{"compound": "β-InSe", "space_group": "P63/mmc", "system": "sheet, 3 layers", "method": "PBE+D3(BJ)", "energy of cleavage [J/m2]": 0.30}
{"compound": "GeSi2N4", "space_group": "P21/m", "system": "neutral missing N atom (VN) (site 4 of 4), 28-atom simulation cell", "method": "DFT-LDA", "remark": "doubtful", "net spin magnetic moment per cell [μ_B]": 0.001, "maximum local spin moment [μ_B]": 0.000}
{"compound": "CsRb4Ca2As3", "space_group": "I4/mmm", "system": "neutral As vacancy (4-fold site), 30-atom cell, from the pure elements", "method": "DFT-LDA", "remark": "doubtful: it includes the strain energy of another functional's geometry", "E_form [eV]": 4.31}
{"compound": "GeBi2Te4", "space_group": "R-3m", "method": "SevenNet-l3i5 (machine-learned potential)", "remark": "doubtful: it includes the strain energy of another functional's geometry", "E_form [eV atom⁻¹]": -0.20, "expt.": "formation enthalpy -114 kJ/mol"}
{"compound": "Bi3SbPO4Cl", "space_group": "Cm", "method": "MACE-MPA-0 (machine-learned potential)", "E_form [eV atom⁻¹]": -1.04}
{"compound": "TiW2(100) slab", "space_group": "C2/m", "system": "15.7 Å thin film", "method": "PET-MAD-S 1.6 (machine-learned potential)", "surface formation energy [J/m2]": 3.31}
{"compound": "CuGaSeTe", "space_group": "Cc", "method": "DFT (PBE)", "compression modulus [GPa]": 54}
{"compound": "wurtzite CdS", "system": "neutral missing Cd atom (VCd), 36-atom simulation cell", "method": "optB86b-vdW", "remark": "doubtful: the moment doesn't fit the electron count, so bands are partly filled on this k-mesh", "net spin magnetic moment per cell [μ_B]": 0.500, "maximum local spin moment [μ_B]": 0.070}
{"compound": "AlB2N3", "space_group": "Amm2", "method": "r2SCAN+rVV10", "D_calc [g/cm³]": 2.532, "average distance from each atom to its closest neighbor [Å]": 1.513, "lattice parameter along the a axis [Å]": 6.260, "cell length b [Å]": 8.116, "cell length c [Å]": 4.679, "average bond length from B to its 3 closest atoms [Å]": 1.462}
{"compound": "CuPt-ordered In2AsSb(11-20) slab", "system": "8.9 Å thin film", "method": "DFT (PBEsol)", "E_vac − E_VBM [eV]": 4.75}
{"compound": "fcc Cd(001) slab", "system": "9.0 Å thin film", "method": "DFT (PBE)", "remark": "doubtful", "average DOS within approximately ±0.2 eV of the Fermi level [states/eV per atom]": 0.377}
{"compound": "Na4TlCl4Br", "space_group": "R-3m", "system": "(11-20) surface, 4.1 Å film", "method": "DFT (PBE)", "CBM depth below vacuum [eV]": 2.14}
{"compound": "Tl2BiAsCl8", "space_group": "Immm", "method": "r2SCAN meta-GGA", "calculated band gap Eg [eV]": 1.47}
{"compound": "WGeSi", "space_group": "I4mm", "method": "MACE-MPA-0 (machine-learned potential)", "G_VRH [GPa]": 149.7, "VRH Young's modulus [GPa]": 364.1, "C11 [GPa]": 388.1, "C12 [GPa]": 154.4, "C13 [GPa]": 107.2, "C33 [GPa]": 409.3}
{"compound": "rock-salt NaBr", "space_group": "Fm-3m", "system": "(110) surface, 12.6 Å film", "method": "r2SCAN meta-GGA", "E_vac − E_VBM [eV]": 6.26}
{"compound": "tetragonal SnO", "method": "PBE+D3(BJ)", "lattice parameter along the a axis [Å]": 3.838, "cell length c [Å]": 4.746, "D_calc [g/cm³]": 6.400, "average distance from each atom to its closest neighbor [Å]": 2.243, "average layer spacing d_avg [Å]": 4.746, "expt.": "a = 3.81 Å (tP4), density 6.45 g/cm³ (tP4)"}